ordered W₀.₇₅Mo₀.₂₅Se₀.₂₅S₁.₂₅Te₀.₅ (space group No. 6) by PET-OMat-S+D3(BJ) (machine-learned potential) -> bulk elastic modulus 54 GPa
Sn2Pb2SSe2Te (space group Pmmm) by DFT-LDA -> bulk elastic modulus 58 GPa
ordered LiGeTa₀.₇₅Nb₀.₂₅O₅ (space group No. 6) by SevenNet-l3i5 (machine-learned potential) -> bulk elastic modulus 99 GPa
ordered Sn₀.₂₅Si₀.₂₅Ge₀.₅ (space group No. 115) by r²SCAN -> bulk elastic modulus 67 GPa
Co₇Rh₃Ru₂ (space group No. 150) by SevenNet-0 (machine-learned potential) -> bulk elastic modulus 240 GPa
ordered W₀.₂₅Mo₀.₇₅Se₁.₅Te₀.₅ (space group No. 6) by SevenNet-l3i5+D3(BJ) (machine-learned potential) -> bulk elastic modulus 48 GPa
C₂HfSi (space group No. 156) by GGA-PBE -> bulk elastic modulus 171 GPa
Fe₂PdPt (space group No. 47) by PET-OMat-S (machine-learned potential) -> bulk elastic modulus 43 GPa